Simulation summary

Within PBEsol, Pb5C4Ge in P3m1, No. 156 (at a pressure of 3 GPa) is found to have a calculated band-gap energy of 0.00 eV.
Within PBEsol, GaScN2 in Pna21, No. 33 (using the ScAlN2 cell parameters) is found to have a calculated band-gap energy of 2.66 eV.
Within PET-OMat-S (machine-learned potential), In4AlP5 in Imm2 (-1.6% biaxial strain in the (100) plane) is found to have an E_strain of 5.273 meV/atom and a mean in-plane stress σ∥ (positive = tensile) of -2.117 GPa.
Fe3Co in C2/m, No. 12 was studied in PBE, where its E_form equals 0.13 eV/atom.